Relaxed structures from a DFT study of GaEt3 adsorbed on bare θ-TaN(0001), ending in Ta

They can include metastable forms and reference structures, such as a clean host or a free molecule. Learned potentials proposed many of the starting structures, and made any amorphous part.

A slab (C6GaH15N36Ta48), relaxed in rev-vdW-DF2 with the first 36 atoms held:
106
Lattice="10.1844 0 0 -5.0922 8.8199 0 0 0 30.102" pbc="T T F"
Ta 0 0 5.017
Ta 5.092 0 5.017
Ta 2.546 1.47 5.017
Ta 7.638 1.47 5.017
Ta 0 2.94 5.017
Ta 5.092 2.94 5.017
Ta -2.546 4.41 5.017
Ta 2.546 4.41 5.017
Ta 0 5.88 5.017
Ta 5.092 5.88 5.017
Ta -2.546 7.35 5.017
Ta 2.546 7.35 5.017
N 3.394 0 6.462
N 8.487 0 6.462
N 0.849 1.47 6.462
N 5.941 1.47 6.462
N -1.698 2.94 6.462
N 3.395 2.94 6.462
N 0.849 4.41 6.462
N 5.941 4.41 6.462
N -1.698 5.88 6.462
N 3.394 5.88 6.462
N -4.243 7.35 6.462
N 0.849 7.35 6.462
Ta 0 0 7.907
Ta 5.092 0 7.907
Ta 2.546 1.47 7.907
Ta 7.638 1.47 7.907
Ta 0 2.94 7.907
Ta 5.092 2.94 7.907
Ta -2.546 4.41 7.907
Ta 2.546 4.41 7.907
Ta 0 5.88 7.907
Ta 5.092 5.88 7.907
Ta -2.546 7.35 7.907
Ta 2.546 7.35 7.907
N 3.395 -0.001 9.351
N 8.487 0.001 9.357
N 0.847 1.468 9.357
N 5.944 1.47 9.354
N 3.394 2.939 9.351
N 8.485 2.941 9.357
N 0.847 4.409 9.351
N 5.944 4.41 9.359
N -1.7 5.877 9.355
N 3.395 5.88 9.354
N 5.937 7.349 9.354
N 0.85 7.35 9.356
Ta 5.096 0 10.799
Ta 10.182 -0.001 10.809
Ta 2.546 1.467 10.802
Ta 7.643 1.472 10.811
Ta -0.002 2.942 10.802
Ta 5.094 2.939 10.802
Ta -2.546 4.411 10.816
Ta 2.544 4.408 10.798
Ta 0 5.88 10.8
Ta 5.093 5.877 10.81
Ta -2.551 7.348 10.799
Ta 2.549 7.351 10.806
N 8.493 0 12.239
N 0.852 1.464 12.242
N 5.951 1.46 12.225
N 3.379 2.943 12.204
N -1.693 2.954 12.235
N 0.854 4.413 12.212
N 5.954 4.412 12.246
N -1.695 5.887 12.222
N 3.394 5.872 12.228
N 0.848 7.345 12.22
N 5.934 7.349 12.222
N -1.697 8.809 12.207
Ta 2.572 1.463 13.684
Ta 7.608 1.48 13.69
Ta -0.007 2.928 13.691
Ta 5.052 2.93 13.655
Ta 2.558 4.429 13.669
Ta 0.005 5.887 13.675
Ta 5.082 5.888 13.694
Ta 2.55 7.349 13.69
Ta -2.525 7.357 13.659
Ta -0.028 8.811 13.68
Ta 5.082 8.803 13.734
Ta -2.51 4.412 13.781
H 1.68 8.817 14.741
C 0.774 1.566 15.163
H 0.441 2.57 15.629
H -1.339 4.772 15.591
H -4.714 8.316 15.841
Ga 6.234 3.705 15.898
C 0.662 0.532 16.257
C -2.151 4.62 16.378
H -2.698 6.721 16.497
H 1.624 0.313 16.749
H -0.108 0.78 17.006
H 3.304 2.935 17.029
H -1.703 3.825 16.999
H 4.269 1.458 17.129
C -2.328 5.918 17.158
C 4.096 2.435 17.609
C 5.371 3.272 17.646
H -1.381 6.268 17.603
H -3.06 5.804 17.974
H 5.186 4.25 18.123
H 6.159 2.773 18.236
H 3.709 2.25 18.625

A slab (C6GaH15N36Ta48), relaxed in vdW-DF2 with the first 36 atoms held:
106
Lattice="10.427 0 0 -5.2135 9.03 0 0 0 30.819" pbc="T T F"
Ta 0 0 5.137
Ta 5.214 0 5.137
Ta 2.606 1.505 5.137
Ta 7.82 1.505 5.137
Ta 0 3.01 5.137
Ta 5.214 3.01 5.137
Ta -2.606 4.515 5.137
Ta 2.606 4.515 5.137
Ta 0 6.02 5.137
Ta 5.213 6.02 5.137
Ta -2.606 7.525 5.137
Ta 2.606 7.525 5.137
N 3.475 0 6.616
N 8.689 0 6.616
N 0.869 1.505 6.616
N 6.083 1.505 6.616
N -1.738 3.01 6.616
N 3.475 3.01 6.616
N 0.869 4.515 6.616
N 6.083 4.515 6.616
N -1.738 6.02 6.616
N 3.475 6.02 6.616
N -4.345 7.525 6.616
N 0.869 7.525 6.616
Ta 0 0 8.095
Ta 5.214 0 8.095
Ta 2.606 1.505 8.095
Ta 7.82 1.505 8.095
Ta 0 3.01 8.095
Ta 5.214 3.01 8.095
Ta -2.606 4.515 8.095
Ta 2.606 4.515 8.095
Ta 0 6.02 8.095
Ta 5.213 6.02 8.095
Ta -2.606 7.525 8.095
Ta 2.606 7.525 8.095
N 3.476 0 9.575
N 8.689 0.001 9.579
N 0.868 1.504 9.581
N 6.085 1.505 9.578
N 3.475 3.008 9.576
N 8.688 3.01 9.578
N 0.868 4.513 9.574
N 6.083 4.514 9.581
N -1.74 6.018 9.575
N 3.475 6.019 9.576
N 0.87 7.526 9.578
N 6.08 7.524 9.576
Ta 5.218 0 11.059
Ta 10.426 -0.001 11.068
Ta 2.607 1.503 11.065
Ta 7.825 1.507 11.068
Ta -0.001 3.012 11.062
Ta 5.216 3.01 11.066
Ta -2.608 4.516 11.07
Ta 2.605 4.511 11.058
Ta 0 6.021 11.057
Ta 5.214 6.015 11.066
Ta -2.61 7.524 11.055
Ta 2.607 7.526 11.063
N 0.872 1.499 12.531
N 6.094 1.498 12.516
N -1.732 3.019 12.514
N 3.468 3.008 12.496
N 0.868 4.516 12.495
N 6.091 4.514 12.53
N -1.737 6.027 12.499
N 3.473 6.013 12.511
N 0.866 7.522 12.507
N 6.076 7.518 12.499
N -1.737 9.021 12.495
N 3.476 9.028 12.515
Ta 2.64 1.5 14.028
Ta 7.795 1.525 14.023
Ta -0.009 3.009 14.041
Ta 5.178 3.001 14.014
Ta 2.614 4.542 14.002
Ta -0.01 6.011 14.004
Ta 5.197 6.048 14.023
Ta -2.593 7.521 13.988
Ta 2.623 7.517 14.02
Ta -0.038 9.023 14.01
Ta 5.196 9.012 14.038
Ta -2.577 4.517 14.072
H 1.716 9.024 15.031
C 0.763 1.604 15.558
H 0.402 2.621 15.946
Ga 6.486 3.816 16.342
H -1.397 4.954 16.551
H -4.562 8.776 16.735
C 0.893 0.808 16.877
C -2.253 4.765 17.2
H -2.898 6.851 17.247
H 1.916 0.831 17.264
H 4.332 1.474 17.427
H 3.389 2.96 17.378
H 0.219 1.205 17.642
C 4.165 2.428 17.935
H -1.943 3.968 17.886
C 5.455 3.253 18.026
C -2.643 6.051 17.95
H 5.267 4.201 18.541
H 6.216 2.72 18.608
H 6.924 5.906 18.609
H -1.813 6.414 18.568
H 3.769 2.208 18.933
